Li2SrSnSe4 (space group I-42m), Li-site Na (Na_Li), site fraction 1/8; PET-OMAD-S (machine-learned potential); energy of substitution 0.41 eV